First-principles data

ωB97M-V//ωB97X-D3(BJ) gives the gas-phase fragmentation reaction [In(SiCl3)Cl2]⁺ → [SiCl3]⁺ + InCl2 (remark: not checked against measurements) a reaction energy for dissociation at 0 K of 0.71 eV. ωB97M-V//ωB97X-D3(BJ) gives the gas-phase dissociation MoH2F⁺ (rearranged) → MoHF + H⁺ (remark: not checked against measurements) a reaction energy for dissociation at 0 K of 7.91 eV. ωB97M-V//ωB97X-D3(BJ) gives gas-phase decomposition of the SnF2(OH)2⁻ anion to OH⁻ and neutral SnF2(OH) (remark: not checked against measurements) a reaction energy for dissociation at 0 K of 3.70 eV. ωB97M-V//ωB97X-D3(BJ) gives the gas-phase dissociation TiF4(C2H4)⁺ (in loosely held pieces) → TiF4 + C2H4⁺ (remark: not checked against measurements) a reaction energy for dissociation at 0 K of 0.34 eV. ωB97M-V//ωB97X-D3(BJ) gives the fragmentation pathway [SnF(NH2)3]⁺ → Sn(NH2)3 + [F]⁺ (gas phase) (remark: not checked against measurements) a reaction energy for dissociation at 0 K of 13.47 eV. ωB97M-V//ωB97X-D3(BJ) gives the gas-phase dissociation Hf(MeCp)(NMe2)⁺ (rearranged) → Hf(NMe2)⁺ + MeCp (remark: not checked against measurements) a reaction energy for dissociation at 0 K of 4.57 eV. ωB97M-V//ωB97X-D3(BJ) gives the gas-phase dissociation Ru(Me-amd)2(CO)⁺ → Ru(Me-amd)2⁺ + CO (Me-amd: N,N'-dimethylacetamidinato) (remark: not checked against measurements; a ground state's spin is unsure) a reaction energy for dissociation at 0 K of 1.24 eV. ωB97M-V//ωB97X-D3(BJ) gives the gas-phase dissociation PhSH⁺ → Ph⁺ + SH (parent molecule: benzenethiol) (remark: not checked against measurements) a reaction energy for dissociation at 0 K of 3.63 eV. ωB97M-V//ωB97X-D3(BJ) gives the dissociation of gas-phase C2F5Cl⁺ into CF3CFCl⁺ and F (parent molecule: chloropentafluoroethane) (remark: not checked against measurements) a reaction energy for dissociation at 0 K of 1.98 eV. ωB97M-V//ωB97X-D3(BJ) gives the dissociation of gas-phase SeOF4⁺ into SeOF3⁺ and F (remark: not checked against measurements) a reaction energy for dissociation at 0 K of 1.15 eV. ωB97M-V//ωB97X-D3(BJ) gives the gas-phase dissociation Ru(Me-amd)2(CO)2⁺ → Ru(Me-amd)(CO)2⁺ + Me-amd (Me-amd: N,N'-dimethylacetamidinato) (remark: not checked against measurements; a ground state's spin is unsure) a reaction energy for dissociation at 0 K of 3.36 eV. ωB97M-V//ωB97X-D3(BJ) gives the gas-phase dissociation Zn(iPr)⁻ → Zn + iPr⁻ (remark: not checked against measurements) a reaction energy for dissociation at 0 K of 1.36 eV. ωB97M-V//ωB97X-D3(BJ) predicts that the gas-phase dissociation CoH2Cl⁻ → CoH2⁻ + Cl (remark: not checked against measurements; unsure, as CCSD(T) disagrees) has a reaction energy for dissociation at 0 K of 4.24 eV. ωB97M-V//ωB97X-D3(BJ) predicts that the gas-phase dissociation Ni(CO)3(CNMe)⁺ → Ni(CO)3⁺ + CNMe (CNMe: methyl isocyanide) (remark: not checked against measurements; far from the other functionals; the double hybrid and the other functionals disagree) has a reaction energy for dissociation at 0 K of 1.85 eV. ωB97M-V//ωB97X-D3(BJ) gives the gas-phase dissociation YCl3(NHMe2)⁺ (in loosely held pieces) → YCl2(NHMe2) + Cl⁺ (remark: not checked against measurements) a reaction energy for dissociation at 0 K of 9.48 eV. ωB97M-V//ωB97X-D3(BJ) gives the gas-phase dissociation TeCl(NMe2)⁻ → TeCl + NMe2⁻ (remark: not checked against measurements) a reaction energy for dissociation at 0 K of 2.96 eV. ωB97M-V//ωB97X-D3(BJ) gives the gas-phase dissociation GeCl3(OMe)⁻ → GeCl3⁻ + OCH3 (remark: not checked against measurements) a reaction energy for dissociation at 0 K of 1.33 eV. ωB97M-V//ωB97X-D3(BJ) gives the gas-phase dissociation GeMe2(OMe)⁺ → GeMe(OMe)⁺ + CH3 (remark: not checked against measurements) a reaction energy for dissociation at 0 K of 3.43 eV. ωB97M-V//ωB97X-D3(BJ) predicts that the dissociation of gas-phase CBr2I⁺ into CBrI⁺ and Br (remark: not checked against measurements) has a reaction energy for dissociation at 0 K of 3.14 eV. ωB97M-V//ωB97X-D3(BJ) gives the gas-phase dissociation Zr(CF3)(OMe)3⁻ → Zr(OMe)3 + CF3⁻ (remark: not checked against measurements) a reaction energy for dissociation at 0 K of 1.79 eV. ωB97M-V//ωB97X-D3(BJ) gives the gas-phase dissociation SO2H2⁺ → S(O)H2⁺ + O (remark: not checked against measurements; the ion is at best metastable) a reaction energy for dissociation at 0 K of 2.59 eV. ωB97M-V//ωB97X-D3(BJ) gives the gas-phase dissociation AlCl2(OMe)⁻ → AlCl(OMe)⁻ + Cl (remark: not checked against measurements) a reaction energy for dissociation at 0 K of 3.85 eV. ωB97M-V//ωB97X-D3(BJ) predicts that the gas-phase dissociation BCl(PH3)⁻ (rearranged) → BCl⁻ + PH3 (remark: not checked against measurements) has a reaction energy for dissociation at 0 K of 3.13 eV. ωB97M-V//ωB97X-D3(BJ) gives the gas-phase dissociation GaMePh⁺ → GaMe⁺ + Ph (remark: not checked against measurements) a reaction energy for dissociation at 0 K of 3.83 eV.